DFT results

formula, space group, method, L* value, CIE a*, b* value, CIELAB chroma C*
ScCu₂Ga₃, Immm, r2SCAN meta-GGA, 83, 1, 1, 1
NbPt6Cu5, Cmmm, r2SCAN meta-GGA, 83, -2, 2, 2
DyCo₄B, P6/mmm, r2SCAN meta-GGA, 81, 1, 4, 4
Hf₂RhAu, P4/mmm, r2SCAN meta-GGA, 77, 4, 28, 28
CaCo₄Si₆, I4̄2m, r2SCAN meta-GGA, 74, 1, -3, 3
TiCoRhSi, F-43m, r2SCAN meta-GGA, 76, -3, -3, 4
Laves phase U₂Fe₃Ge, P6₃/mmc, r2SCAN meta-GGA, 81, 1, 3, 3
Mg₃Pd₂Au, P4/mmm, r2SCAN meta-GGA, 86, 5, 1, 5